Calculations on a Ga atom (bonded to 4 O; 3.91 Å from the defect) at an O vacancy (charge +2; the missing O was bonded to 2 In and 1 Ga; nearest metals Ga at 2.1 Å, In at 2.4 Å, In at 2.8 Å, Ga at 3.5 Å and In at 3.8 Å) in a-InGaZnO4 (cooling rate 270 K/ps) with LAK on r2SCAN geometries (remark: such values missed their lab check; a learned potential made the glass; includes a lasting rearrangement of the glass) yield a ⁷¹Ga QCC (C_Q) of 22.3 MHz.